Simulation summary

formula; system; theory; remark; A_iso(¹⁷⁷Hf) [MHz]; dipolar ¹⁷⁷Hf hyperfine coupling constant T (A∥ = a_iso + 2T) [MHz]
baddeleyite-type hafnia; nearest-neighbor Al_Hf–La_Hf pair, charge -1, spin 1/2, about C1 symmetry, nucleus: Hf with 7 O at 2.02 to 2.32 Å, 2.13 Å from the atom with the most spin; r²SCAN on HSE06 geometries; "this charge is never the stable one; the isotropic part lacks core polarization"; -21.0; -0.68